AM05 predicts that Cu substituting for Ir (site 2 of 2) in VIr3 (I4/mmm) (1 in 24) has an electronic DOS in a window of about ±0.4 eV centered on the Fermi energy of 0.796 states/eV per atom.